DFT results

Calculations on the initial uptake of HfI4 after the inhibitor bis(dimethylamino)dimethylsilane (100 Pa; a layer with a one-molecule gap in each cell wherever it stays) on bare W(110) surface versus an amorphous Si3N4 surface with 4.3 NH2 per nm² and 4.3 NH per nm² (precursor pressure of 10 Pa) with transition-state theory on r2SCAN+rVV10 (no better than guessing on published processes) (remark: this method missed its lab check on sticking probabilities; first steps on ideal surfaces, not a film's selectivity; one patch of a glass that a learned potential made; the slab has a lower form; this approach missed its lab check on selectivity; uptake on Si3N4 may be too high; uptake on W(110) may be too high) yield a log10 of the relative uptake rate on W(110) versus Si3N4 at 150 °C of 0.0, a log10 of the relative uptake rate on W(110) versus Si3N4 at 250 °C of 0.0 and a log10 of the relative uptake rate on W(110) versus Si3N4 at 350 °C of 0.0.